Calculated properties

crystal & space group & system & method & N↑ − N↓ summed over all Br atoms [electrons] & N↑ − N↓ summed over all In atoms [electrons] & N↑ − N↓ summed over all O atoms [electrons] \\
\hline
bixbyite indium(III) oxide & Ia$\bar{3}$ & Br substitutional on O, spin-1/2 center with charge +2 and roughly C1 symmetry & PBEsol on HSE06 geometries & 0.23 & 0.01 & 0.77 \\